V_O at the 180° (100) DW in polar o-phase HfO2 (Pca2_1), with the tetragonal pattern reversed and the polar layers in register, charge +2, defect at (0.25, 0.25, 0.25) of the non-polar parent's cell, 4-fold O site, one defect per 51 Å² of wall by r²SCAN on r²SCAN+rVV10 geometries (remark: not checked against measurements; uncorrected for its images' field, which can attract the wall) → absolute domain-to-domain energy difference of the defect 0.006 eV